Calculated properties

Sr5Bi3 (P63/mcm), Ca substituting for Sr (3-fold site), 1 in 20; GGA-PBEsol; substitution energy 0.12 eV
orthorhombic In2AlBSb4 (Pmm2, #25), Be incorporated on the B sublattice (BeB), 1-in-4 replacement; HSE (remark: doubtful); substitution energy -1.41 eV
cubic Pd-In compound Pd7In (Fm-3m, #225), Ga incorporated on the In sublattice (GaIn), 1-in-4 replacement; HSE; substitution energy 0.00 eV
monoclinic In2GeSiO7 (Cm, #8), Sc incorporated on the In sublattice (ScIn), 1-in-6 replacement; GGA-PBEsol; substitution energy -5.07 eV
tetragonal scandium vanadium rhodium boride (Sc2VRh5B2) (P4/mbm, #127), Nb incorporated on the vanadium sublattice (Nb_{V}), 1-in-4 replacement; HSE; substitution energy 0.16 eV
tetragonal hafnium nickel silicide (HfNiSi2) (P4/nmm, #129), Ag incorporated on the Ni sublattice (AgNi), 1-in-8 replacement; SevenNet-0 (machine-learned potential); substitution energy 2.33 eV
ScPdNiGa (F-43m), Ta substituting for Sc, 1 in 8; r²SCAN+SOC; substitution energy 1.24 eV
orthorhombic AgSe2NbO7 (Cmcm, #63), Al incorporated on the Se sublattice (AlSe), 1-in-8 replacement; MACE-MPA-0+D3(BJ) (machine-learned potential); substitution energy -3.48 eV
NaAuO2 (Cmcm), Co substituting for Au, 1 in 8; r²SCAN; substitution energy -2.43 eV
rhombohedral Ga7AlP2As6 (R3m, #160), In incorporated on the Ga sublattice (InGa) (site 4 of 7), 1-in-21 replacement; r²SCAN+D3(BJ)-ATM+SOC (remark: doubtful: it includes the strain energy of another functional's geometry); substitution energy 0.22 eV
Ti3PtC2 (P63/mmc), Si substituting for C, 1 in 16; r²SCAN; substitution energy 3.92 eV
Ni3V2O8 (Cmce), Al substituting for V, 1 in 4; r²SCAN+rVV10; substitution energy 2.05 eV
CaPtIn5 (P4/mmm), Ge substituting for In (11-fold site), 1 in 20; GGA-PBEsol; substitution energy 0.37 eV
KCd2F5 (Immm), O substituting for F (3-fold site), 1 in 20; DFT-LDA (remark: doubtful: it includes the strain energy of another functional's geometry); substitution energy 3.91 eV
Sn8Ge7Si (P1), Al substituting for Sn (site 3 of 8), 1 in 16; SevenNet-l3i5 (machine-learned potential); substitution energy -0.17 eV
rhombohedral Ba-Cu-In compound BaCu2In (R-3m, #166), Cd incorporated on the In sublattice (CdIn), 1-in-8 replacement; MACE-MPA-0 (machine-learned potential); substitution energy 0.36 eV
tetragonal Hf-Mn-Pd compound HfMnPd6 (P4/mmm, #123), Li incorporated on the Pd sublattice (LiPd) (next to 4 Hf and 8 Pd), 1-in-24 replacement; GGA-PBEsol; substitution energy 0.43 eV
trigonal tantalum tungsten molybdenum carbide (TaWMo2C4) (P3m1, #156), B incorporated on the C sublattice (BC) (next to 3 Ta and 3 W), 1-in-16 replacement; PET-OMat-S (machine-learned potential); substitution energy 0.92 eV
CuAl2-type FeGe2, Co incorporated on the Fe sublattice (CoFe), 1-in-8 replacement; GGA-PBEsol; substitution energy -0.09 eV
rhombohedral molybdenum cobalt nickel silicide (Mo2Co2Ni3Si8) (R3m, #160), As incorporated on the Si sublattice (AsSi) (site 6 of 8), 1-in-24 replacement; GGA-PBEsol; substitution energy 0.43 eV
PtNiCu3 (C2), Pd substituting for Ni, 1 in 7; r²SCAN+rVV10 (remark: doubtful: it includes the strain energy of another functional's geometry); substitution energy -0.41 eV
trigonal In3GaSe2S2 (P3m1, #156), Zn incorporated on the In sublattice (ZnIn) (site 4 of 6), 1-in-18 replacement; rVV10; substitution energy 0.44 eV
orthorhombic barium zinc silicide (Ba2ZnSi3) (Fmmm, #69), Cu incorporated on the Zn sublattice (CuZn), 1-in-4 replacement; MACE-MPA-0 (machine-learned potential); substitution energy -0.04 eV
hexagonal gallium aluminum carbide (GaAl2C) (P63/mmc, #194), Cd incorporated on the Al sublattice (CdAl), 1-in-36 replacement; GGA-PBEsol; substitution energy 2.40 eV